Calculated properties

isolated neutral Re–Tl atom pair, lowest electronic state found, head-on collision, by centre-of-mass energy by scalar-relativistic r2SCAN (remark: not checked against measurements) → apsis of the collision at 300 eV 1.031 Å, apsis of the collision at 1000 eV 0.785 Å, apsis of the collision at 3000 eV 0.592 Å